{"compound": "the gas-phase dissociative ionization e⁻ + InMeI2 → InI2⁺ + CH3 + 2 e⁻", "method": "PBE0-D3(BJ)//ωB97X-D3(BJ)", "remark": "not checked against measurements", "thermochemical threshold Eth(0 K) [eV]": 9.81}
{"compound": "8-formula-unit anatase TiO₂ cell containing 1 Ca_Ti and 2 F_O", "system": "lowest-energy config. found, stress = 0, SG P4̄2m, ideal anatase axes, a ≤ b, single domain, const. strain, T = 0 K", "method": "DFT-LDA", "remark": "the same calculation in r2SCAN+rVV10 missed its lab check", "ΔD/(ε0 ΔE) along b between E = ±1 MV/cm": 38.7, "induced dipole moment per unit volume along b in a 1 MV/cm field [μC/cm2]": 3.34, "stored energy density at 1 MV/cm along the b axis [J/cm³]": 1.67}
{"compound": "SiCl3OC(CH3)(CHC(CH3)(O)) adsorbed on Co/Si-terminated CoSi(100)", "method": "rev-vdW-DF2", "remark": "a lower, chelated state may have been missed", "d_max(Si-Cl) within the adsorbate [Å]": 2.09}
{"compound": "ZrCp2Me2 adsorbed on hydroxylated α-Al2O3(0001), with 15.3 bridging OH per nm²", "system": "intact molecule, surface coverage 0.73 nm^-2", "method": "HSE06-D3//r²SCAN+rVV10", "remark": "not checked against measurements", "adsorption energy E_ads (negative = exothermic) [eV]": -1.04}
{"compound": "clean (101) facet of anatase-phase TiO₂", "system": "ordered monolayer of the carboxylic acid C13H10O2 (R-COOH → RCOO* + H*, R = biphenyl-4-yl, H* on a surface anion)", "method": "BEEF-vdW on rev-vdW-DF2 geometries", "remark": "this kind of calculation missed its lab check; at one density or more, protons moved, so the layer isn't quite the equation's product", "grafting density giving the lowest per-molecule energy (of 2.58, 3.45 and 5.17) [molecules/nm²]": 3.45}
{"compound": "Si2H6 adsorbed on Si-terminated C54-TiSi2(111) precovered with 4.4 CH3CH(CH3)O per nm²", "system": "1.36 nm² cell", "method": "optB88-vdW//rev-vdW-DF2", "remark": "the search may have missed a lower arrangement of the layer; a rough estimate, and no saddle", "ΔE_pen of the molecule through the layer, relative to the free gas-phase molecule [eV]": 0.15}
{"compound": "ZnGaInO₄", "space_group": "P2/m", "system": "(Si_Ga + N_O) complex, ordered Ga/Zn rows, defect charge 0, site: O, nearest neighbors: 2 × Ga at 1.90 Å, 2 × Zn at 1.99–2.34 Å", "method": "r2SCAN meta-GGA", "remark": "such values missed their lab check, which had only other elements", "initial-state Ga 2p core-level binding energy shift relative to the pristine crystal for an atom 2.5 Å from the defect center [eV]": -0.19, "initial-state Zn 2p core-level binding energy shift relative to the pristine crystal for an atom 2.5 Å from the defect center [eV]": -0.05, "initial-state Zn 2p core-level binding energy shift relative to the pristine crystal for an atom 2.6 Å from the defect center [eV]": -0.42, "initial-state Zn 2p core-level binding energy shift relative to the pristine crystal for an atom 3.4 Å from the defect center [eV]": 0.17, "initial-state Ga 2p core-level binding energy shift relative to the pristine crystal for an atom 4.0 Å from the defect center [eV]": 0.28}
{"compound": "clean TiN(100)", "system": "reaction Ru(EtCp)(dmpd) → Ru(EtCp)* + dmpd* (Ru(EtCp)(dmpd) = (2,4-dimethylpentadienyl)(ethylcyclopentadienyl)ruthenium) at a full inhibitor layer of aniline (bound by aniline → C6H6N* + ½ H2; 4.5 per nm²), less one molecule per cell,, cell footprint 1.78 nm², gas pressure set to 10 Pa", "method": "transition-state theory on rev-vdW-DF2//r²SCAN+rVV10", "remark": "not checked against measurements; a structure isn't fully relaxed; from a constrained structure, not a true saddle; the inhibitors move aside, over an unknown barrier; with estimated vibrations", "base-10 logarithm of the reactive sticking coefficient, 250 °C": -42.0}
{"compound": "otherwise clean Si(001)-(2×1) surface", "system": "reaction Al(CH3)2* → AlCH3* + CH3* (decomposition of an adsorbed fragment; the group's CH3 moves to a surface Si atom that is three or more bonds from its site, and its Al atom bonds to a surface Si atom that is two bonds from its site) at the two atoms of one dimer (Si-Al(CH3)2 and Si-CH3), surface supercell of 2.36 nm²", "method": "transition-state theory on HSE06-D3(BJ)//r²SCAN+rVV10", "remark": "r2SCAN+rVV10 missed its lab check on barriers; a state with two lone dangling bonds may have a lower, spin-polarized form; the surface rearranged as it relaxed", "log10 of the rate constant in s⁻¹ from the start of the path at 400 °C": 10.0, "log10 of the rate constant in s⁻¹ from the start of the path at 600 °C": 10.6, "log10 of the rate constant in s⁻¹ from the start of the path at 800 °C": 10.9, "log10 of the rate constant in s⁻¹ from the start of the path at 1000 °C": 11.2}
{"compound": "O vacancy in the near-interface region of SiO₂ on polar-face GaN", "system": "depth 5.9 Å in a-SiO₂ from interface 2 with the N face (0001̄) of GaN, site with 2 Si neighbours, EF = EV(GaN), referenced to isolated O₂ molecules", "method": "r2SCAN meta-GGA", "remark": "one site in one model; includes a wider rearrangement of the stack; not converged with the cell's size; not checked against measurements", "E_f (q = +2) [eV]": 2.60, "E_f (q = +1) [eV]": 4.58}
{"compound": "surface reaction CH₂CHCCH_ads → CHCHCCH_ads + H_ads on NiSi(010) terminated by both Ni and Si atoms (axis convention b < a < c)", "method": "RPBE//rev-vdW-DF2", "remark": "not checked against measurements", "reaction energy for separately adsorbed reactants and products [eV]": 0.04}
{"compound": "RP Sr₅Ti₄O₁₃", "system": "(001) film at -0.5% biaxial strain, space group Ccce, the ideal Ruddlesden-Popper cell's axes a ≤ b, single domain at 0 K and fixed strain", "method": "r²SCAN+rVV10 with PBEsol's Born charges and ε∞", "remark": "this method missed its lab check", "lowest eigenvalue of ε(0)": 52.2, "principal static dielectric constant ε2 (ε1 ≤ ε2 ≤ ε3)": 219, "static dielectric constant κ along the highest-permittivity principal axis": 228}
{"compound": "clean Si(001)-(2×1)", "system": "reaction Ge2H6(g) → Ge2H5* + H* (dissociative adsorption; Ge2H5 goes to the Ge atom and H to the Si atom) at the two atoms of one dimer (bare Si and bare Ge), surface supercell of 2.36 nm²", "method": "HSE06-D3(BJ)//r²SCAN+rVV10", "remark": "not checked against measurements", "binding energy before reaction (negative if bound) [eV]": -0.97, "E(product) − E(separated reactants) [eV]": -2.62}
{"compound": "molecular N₂ at an interstitial site in a-In-Ga-O (In:Ga atomic ratio 1:2)", "system": "next to a void, where at charge 0 it settles as molecular N₂, one N forming a 2.56 Å bond to In and the other lacking metal bonds, Fermi level at the bottom of the conduction band, N₂ gas as the reference state", "method": "HSE06 hybrid DFT", "remark": "a learned potential made the glass; not checked against measurements; without dispersion; one site in one model", "E_f (q = 0) [eV]": 1.29}
{"compound": "the reaction AlCpCl2* → AlCl2* + (Cp)* on Al/Co-terminated CoAl(110)", "method": "optB88-vdW//rev-vdW-DF2", "remark": "the same calculation in rev-vdW-DF2 missed its lab check", "activation energy from the adsorbed reactant [eV]": 0.59, "TS energy vs. gas-phase reactant [eV]": -2.41}
{"compound": "(101) surface of α-cristobalite SiO₂ with a single-silanol density of 4.9 nm⁻²", "system": "Cl atom (in Cl4Ta; bonded to Ta; accepting an H bond from O; one of 3 alike) of the adsorbed product of the step O-H* + TaCl5 → O-TaCl4* + HCl, surface concentration Γ = 0.61 nm⁻²", "method": "PBEsol ΔSCF on r²SCAN+rVV10 geometries", "remark": "its lab check passed, but had no case like this; the product may have lower forms", "Cl 2p3/2 core-electron binding energy (CEBE) from the adsorbate-free substrate's vacuum level on a scale anchored to one measured line [eV]": 204.75}